First-principles data

Antimony impurity atoms dissolved in rhodium silicide (space group #62) (element-rich limits at μi = μi(pure element) or where a vacancy formation energy reaches zero, other compounds neglected) was studied in PBEsol on r²SCAN geometries (remark: the same calculation in r2SCAN missed its lab check), where its activation energy for Si-vacancy-mediated diffusion at equilibrium under Rh-rich conditions, referenced to the most stable site equals 2.61 eV and its equilibrium Ea for Si-vacancy-assisted diffusion from the ground-state site, Si-rich equals 4.38 eV.
Dissolved Sb in TiSi2 (space group Cmcm) (rich limits set by the pure elements or spontaneous vacancies, ignoring other compounds) was studied in PBEsol on r²SCAN geometries (remark: the same calculation in r2SCAN missed its lab check), where its activation energy for Si-vacancy-mediated diffusion at equilibrium under Ti-rich conditions, referenced to the most stable site equals 0.43 eV and its equilibrium Ea for Si-vacancy-assisted diffusion from the ground-state site, Si-rich equals 1.44 eV.
Within optB86b-vdW on r²SCAN geometries, beryllium impurity atoms dissolved in molybdenum disilicide (space group #139) (element-rich limits at μi = μi(pure element) or where a vacancy formation energy reaches zero, other compounds neglected) (remark: the same calculation in r2SCAN missed its lab check; may not be converged with the cell's size; this route is in doubt) is found to have an activation energy for Si-vacancy-mediated diffusion at equilibrium under Mo-rich conditions, referenced to the most stable site of 2.55 eV and an equilibrium Ea for Si-vacancy-assisted diffusion from the ground-state site, Si-rich of 3.24 eV.